unpassivated silicon (100) in the p(2×2) tilted-dimer structure, C atom (bonded to H, O and 2 C) of intact adsorbed AlMe2(OiPr), coverage 0.85 per nm² by r2SCAN ΔSCF on r2SCAN+rVV10 geometries (remark: not checked against measurements; at best metastable, as a reacted form is lower) → initial-state part of the C 1s shift (relative to C bonded to H, O and 2 C in gaseous AlMe2(OiPr)) 1.62 eV
sixth transition state in the aqueous cleavage of the Si-N bond of Si(NH2)2F-NHSiH3 (a cluster model of silicon nitride) by NH3, 3 further explicit waters, etchant at 1 mol/L, associative path; at this point: Si-N breaks by ωB97M-V/SMD//B3LYP-D4 → bond order (Wiberg) of the Si–N linkage to the departing fragment 0.18, net atomic charge of the silicon centre from intrinsic atomic orbitals 1.78 e, IAO charge on the leaving N -0.97 e
polar o-ZrO2 with 12.5% of the cations replaced by B and 3.12% of the O sites left vacant as compensation, stress-free, one quasi-random Zr28B4O62 cell, uniform polarization reversal through the tetragonal structure by HSE06 on r2SCAN+rVV10 geometries (remark: the polar phase is strongly distorted; the band's highest image may be no saddle; the tetragonal structure is distorted) → computed band gap Eg (at the transition state) 5.4 eV
amorphous InGaZnO4, O atom (neighbours Ga at 1.85 Å (which has 4 O), Zn at 1.94 Å (4 O), Zn at 1.98 Å (4 O); 2.39 Å from the defect) at interstitial H (charge 0; as H on metal; nearest metals Zn at 2.0 Å, Ga at 2.3 Å, Ga at 2.5 Å, Zn at 2.6 Å and Zn at 2.7 Å) by LAK on r2SCAN geometries (remark: a learned potential made the glass; the structure isn't a minimum in HSE06; this form is never the stable one in HSE06) → ¹⁷O Fermi contact term -23.7 MHz, smallest-magnitude ¹⁷O A-tensor principal component -13.6 MHz, principal ¹⁷O HFCC (middle in magnitude) -14.2 MHz, largest-magnitude principal component of the oxygen-17 hyperfine interaction -43.2 MHz
γ-AlTi by DFT (PBEsol) → cell parameter a 2.7951 Å, unit-cell parameter c 4.0379 Å [experimental value: AlTi (tetragonal P4/mmm): a = 2.826, c = 4.074 Å (phase in multiphase Dy-doped Ti-Al alloy, XRD Rietveld refinement)]
amorphous Si3N4 with 4.3 NH2 and 4.3 NH per nm², carrying the product of RuO4 → RuO4* (with new covalent bonds), H2 adsorbed, 1.16 nm² cell, gas at 10 Pa by transition-state theory on HSE06-D3(BJ)//r2SCAN+rVV10 (remark: not checked against measurements; one patch of a glass that a learned potential made; the precursor's own reaction is doubtful; the slab has a lower form) → log10(equilibrium coverage) of the molecularly adsorbed species at 250 °C, as a fraction of sites and with reactions neglected -7.6
F-atom loss on electron ionization of gaseous CoF2(NH2) (products: CoF(NH2)⁺ + F + 2 e⁻) by B2GP-PLYP-D3(BJ)//ωB97X-D3(BJ) (remark: not checked against measurements; a ground state's spin is unsure) → 0 K thermochemical limit for the reaction 12.53 eV
fluorinated wurtzite ZnO(0001) surface with an initial bridging F coverage of 5.6 nm⁻² and 0.9 O atoms per nm² each replaced by 2 F atoms, reaction O(surface) + F2(g) → 2 F(surface) + 1/2 O2(g), 1.08 nm² cell by RPBE//r2SCAN+rVV10 (remark: not checked against measurements; a rebuilt layer, which a real surface needn't reach; the polar slab has an unscreened field) → cumulative average reaction energy up to this coverage, starting from zero -4.40 eV
Si40O70 model of amorphous SiOₓ with x = 1.75, reaction Si-O + NH3 → Si-NH2 + H-O of one molecule with one Si-O bond, at one 1.63 Å bond picked for a low transition state, with the attacked Si bonded to 4 O, and the leaving O to 2 Si at an angle of 140° to the bond by transition-state theory on r2SCAN+rVV10 (remark: not checked against measurements; the glass is a bond-switching model; no tunnelling or back reaction) → log10 of the pre-exponential factor in s⁻¹ at 25 °C, including the zero-point contribution 14.8, log10 of the reaction rate constant k in s⁻¹ at 400 °C, starting from the molecular precursor state beside the bond 5.8, common logarithm of the rate per bond in s⁻¹ at sorption equilibrium with 1 bar of gas at 400 °C 1.9, log10 of the pre-exponential factor in s⁻¹ at 400 °C, including the zero-point contribution 13.6, log10 of the reaction rate constant k in s⁻¹ at 900 °C, starting from the molecular precursor state beside the bond 8.8, common logarithm of the rate per bond in s⁻¹ at sorption equilibrium with 1 bar of gas at 900 °C 3.5
gas-phase reaction SeMeBr → SeMe + Br by ωB97M(2)//PBE0-D3(BJ) → bond dissociation energy at 298 K (as an enthalpy) 214.7 kJ/mol
Sn at the Σ17 (530)[001] symmetric tilt grain boundary in bcc Mo, substituting for Mo 3.0 Å from the boundary plane, one solute atom per 0.87 nm² by r2SCAN meta-GGA (remark: this method missed its lab check) → segregation energy relative to a substitutional site in bulk Mo (negative = favorable segregation) -0.60 eV
isolated slab with 8 metal-atom layers built from bulk P21/c HfO2 in the (110) orientation, with 3 NH3 taken up on each face per 38 Å² cell by one-shot HSE06 on r2SCAN+rVV10 orbitals and geometries (remark: not checked against measurements) → E_surf (mean of both faces, relative to the crystal and free NH3 at 0 K) 0.3 J m⁻², total energy referenced to the bulk monoclinic (P21/c) crystal and isolated NH3 molecules at T = 0 K 101.7 meV per cation, adsorption energy per NH3 relative to the bare film (negative if favorable) -0.923 eV
gas-phase reaction H2O + SiH(OSiH3)3 → H2 + Si(OH)(OSiH3)3, second reactant: a molecular model of a hydride; surface modeled: silica by ωB97X-D3(BJ) → length of the reacting H–O bond in the first reactant 0.96 Å, BO_Mayer(H–O) of the reacting bond in reactant 1 1.00, separation between the Si and H atoms of the second reactant's reacting bond 1.47 Å, MBO(Si–H) for the reacting bond in the second reactant 0.97, Hirshfeld charge of the reacting Si atom in the second reactant 0.56 e
bond-cleaving attack of HF, accompanied by HCl, on the Si–N bond of the Si3N4 cluster model Si(NHSiH3)2F-NHSiH3 in water, 3 further explicit waters, etchant at 1 mol/L, its parts already together, associative path by B3LYP-D4/C-PCM (remark: this method missed its lab check; ωB97M-V's Si-N barriers are far below those from measured etch rates) → ΔG at 25 °C from the lower to the upper of the two points defining the ωB97M-V barrier 42.2 kJ/mol
the reaction SiH3CH3* → SiH2CH3* + H* on Si-terminated PtSi(011) (axes b < a < c) by harmonic transition-state theory on RPBE//rev-vdW-DF2 → log10 kb (s⁻¹ per site, unit coverages) at 300 °C -1.8, log₁₀ of the surface reaction probability per collision from the gas phase at 300 °C -8.0
CH3C(C)CH2 on Ru(10-11) by r2SCAN+rVV10//rev-vdW-DF2 (remark: the same calculation in rev-vdW-DF2 missed its lab check) → energy of formation from CH4(g) and H2(g) 2.45 eV